When gaseous C2H5 (name: ethyl radical) is calculated with binary-encounter-Bethe (BEB) theory on Hartree-Fock orbitals with an ωB97M-V threshold, the peak electron-impact TICS is 5.76 Å².

We ran binary-encounter-Bethe (BEB) theory on Hartree-Fock orbitals with an ωB97M-V threshold on gaseous HfCl(NH2)2 (name: diamidochlorohafnium) (remark: not checked against measurements; Hartree-Fock's electronic state may differ from DFT's) and found that its peak electron-impact TICS is 12.9 Å² and its electron energy E_max at peak ionization cross section is 70 eV.

When gaseous InMe(NMe3) (name: methyl(trimethylamine)indium) is calculated with binary-encounter-Bethe (BEB) theory on Hartree-Fock orbitals with an ωB97M-V threshold (remark: not checked against measurements), the peak electron-impact TICS is 18.2 Å² and the electron energy E_max at peak ionization cross section is 72 eV.

When gaseous TaF3 (name: tantalum trifluoride) is calculated with binary-encounter-Bethe (BEB) theory on Hartree-Fock orbitals with an ωB97M-V threshold (remark: not checked against measurements; Hartree-Fock's electronic state may differ from DFT's), the peak electron-impact TICS is 6.88 Å² and the electron energy E_max at peak ionization cross section is 101 eV.

We ran binary-encounter-Bethe (BEB) theory on Hartree-Fock orbitals with an ωB97M-V threshold on gaseous Ti(OtBu) (name: (tert-butoxo)titanium) (remark: not checked against measurements; Hartree-Fock's electronic state may differ from DFT's; a ground state's spin is unsure) and found that its peak electron-impact TICS is 16.3 Å² and its electron energy E_max at peak ionization cross section is 72 eV.

We ran binary-encounter-Bethe (BEB) theory on Hartree-Fock orbitals with an ωB97M-V threshold on gaseous AlH(NMe2)2 (name: bis(dimethylamido)hydridoaluminium) (remark: not checked against measurements) and found that its peak electron-impact TICS is 18.7 Å² and its electron energy E_max at peak ionization cross section is 74 eV.

When gaseous Ir(NH3) (name: ammineiridium) is calculated with binary-encounter-Bethe (BEB) theory on Hartree-Fock orbitals with an ωB97M-V threshold (remark: not checked against measurements; Hartree-Fock's electronic state may differ from DFT's), the peak electron-impact TICS is 10.9 Å² and the electron energy E_max at peak ionization cross section is 63 eV.

When gaseous RhCp2 (name: bis(cyclopentadienyl)rhodium) is calculated with binary-encounter-Bethe (BEB) theory on Hartree-Fock orbitals with an ωB97M-V threshold (remark: not checked against measurements; Hartree-Fock's electronic state may differ from DFT's), the peak electron-impact TICS is 27.5 Å² and the electron energy E_max at peak ionization cross section is 74 eV.

When gaseous Si(iBu)Cl2 (name: dichloro(isobutyl)silicon) is calculated with binary-encounter-Bethe (BEB) theory on Hartree-Fock orbitals with an ωB97M-V threshold (remark: not checked against measurements), the peak electron-impact TICS is 19.3 Å² and the electron energy E_max at peak ionization cross section is 72 eV.

We ran binary-encounter-Bethe (BEB) theory on Hartree-Fock orbitals with an ωB97M-V threshold on gaseous FeI(CO)4 (name: tetracarbonyliodoiron) (remark: not checked against measurements; Hartree-Fock's electronic state may differ from DFT's) and found that its peak electron-impact TICS is 17.1 Å² and its electron energy E_max at peak ionization cross section is 86 eV.

When gaseous Nb(O)H3 (name: trihydridooxoniobium) is calculated with binary-encounter-Bethe (BEB) theory on Hartree-Fock orbitals with an ωB97M-V threshold (remark: not checked against measurements; Hartree-Fock's electronic state may differ from DFT's), the peak electron-impact TICS is 6.98 Å² and the electron energy E_max at peak ionization cross section is 76 eV.

When gaseous Fe(CO)5 (name: pentacarbonyliron) is calculated with binary-encounter-Bethe (BEB) theory on Hartree-Fock orbitals with an ωB97M-V threshold (remark: not checked against measurements; its ionization threshold is unsure; Hartree-Fock's electronic state may differ from DFT's), the peak electron-impact TICS is 15.4 Å² and the electron energy E_max at peak ionization cross section is 105 eV.